First-principles data

With r2SCAN meta-GGA, we obtain for cubic Pb4PoTe3 [No. 221] a high-frequency dielectric constant ε∞ of 26.23.